Computed values

MACE-MPA-0 (machine-learned potential) run on AgRuZn2 (P4/mmm) finished: lowest zone-centre optic mode frequency (negative when imaginary) = 95.92 cm^-1
DFT (LDA) run on Al2Ru3Si (P4/mmm) (remark: doubtful: it includes the strain energy of another functional's geometry) finished: ΔEf = -0.71 eV per atom
DFT-PBEsol run on Ag3NbS2SeTe (Cm) finished: volume per atom = 27.5 Å³/atom
OFR2 run on AgAuBaO4Sr (P-1) finished: E_mix (ref. Sr2AgAuO4 and Ba2AgAuO4, both C2/m) = 2.512 meV per atom
BLYP run on Ag2MgSSe3Si (Cm) finished: average electron effective mass = 0.14 m_0
DFT-r2SCAN run on Mg2ZnO3 (Cmc21) finished: ΔEf = -2.51 eV per atom
r2SCAN+rVV10 run on B2GaN2P (P3m1) finished: ΔEf = -0.22 eV per atom
DFT-r2SCAN run on CrFe6Mo2Si3 (Immm) (remark: doubtful: it relaxed to a cell whose proportions differ from the given one's by over 8%) finished: volume per atom = 11.8 Å³/atom
DFT-PBEsol run on Ir3Zn (I4/mmm) finished: single-crystal elastic constant C13 = 236.3 GPa, single-crystal elastic constant C33 = 454.8 GPa, single-crystal elastic constant C44 = 176.7 GPa, directionally averaged bare plasma frequency = 5.174 eV, free-carrier plasma energy in the ab plane = 5.609 eV, Drude plasma energy ħω_p along the c axis = 4.172 eV
DFT-r2SCAN run on Zn4Sb2IBr (I-4), on the lattice of Zn4As2IBr finished: static dielectric constant = 11.0
DFT (LDA) run on Cs2LaBiS4 (P2/m) finished: hole effective mass (harmonic mean over directions) = 0.504 m_0
DFT-PBEsol run on Ca2AlVO6 (Fm-3m) finished: lowest zone-centre optic mode frequency (negative when imaginary) = -176.8 cm^-1, birefringence Δn (ne − no) = 0.000
DFT-HSE06 run on La3P4Y (Pm-3m) (remark: doubtful: it includes the strain energy of another functional's geometry) finished: ΔEf = -1.77 eV per atom
DFT-r2SCAN run on CdSn4Te5 (I4), on the lattice of Sn4GeTe5 finished: density of electronic states g(E) within roughly 0.2 eV on either side of the Fermi level = 0.105 states/eV per atom
GFN1-xTB (tight binding) run on Al3In2P5 (I-4m2), at 1 GPa finished: lowest zone-centre optic mode frequency (negative when imaginary) = 49.03 cm^-1
DFT-PBEsol run on Ca3S8SnSr3 (R-3m), +1.5% uniaxial strain along [11-20] finished: lowest zone-centre optic mode frequency (negative when imaginary) = 72.36 cm^-1
DFT-HSE06 run on F4O2Rb2Te (I4/m) finished: ΔEf = -2.11 eV per atom
DFT-r2SCAN run on AuTiZr2 (P42/mmc) finished: ΔEf = -0.34 eV per atom
HSE06+BSE run on w-boron nitride (P63mc), +0.75% shear strain between [11-20] and [1-100] finished: lowest direct exciton binding energy = 0.579 eV, EX (lowest bright state) = 9.408 eV, 589 nm refractive index with excitonic contributions included = 2.198; vs experiment: unstrained BN (cubic, F-43m): refractive index = 2.11 (at 500 nm, 298 K); unstrained BN (hexagonal, P63/mmc): exciton binding energy = 150 meV (approximate)
AM05 run on AgBaCd2Zn (I4mm) finished: density of electronic states g(E) within roughly 0.2 eV on either side of the Fermi level = 0.639 states/eV per atom
DFT-PBEsol run on FrLuO2 (P63/mmc) finished: single-crystal elastic constant C13 = 35.37 GPa, single-crystal elastic constant C33 = 165.6 GPa, single-crystal elastic constant C44 = 23.39 GPa, Poisson's ratio (Hill) = 0.283, vL (polycrystal) = 3.929 km/s, transverse sound velocity vt of the polycrystalline aggregate = 2.161 km/s
PET-OMat-S (machine-learned potential) run on IrMgZn2 (I-4m2) finished: ΔEf = -0.27 eV per atom
rVV10 run on Bi4Se2S (R-3m), at 1.5 GPa finished: density of electronic states g(E) within roughly 0.2 eV on either side of the Fermi level = 0.121 states/eV per atom
DFT (LDA) run on Cd4MgSe5TeZn (Cm) finished: volume per atom = 27.3 Å³/atom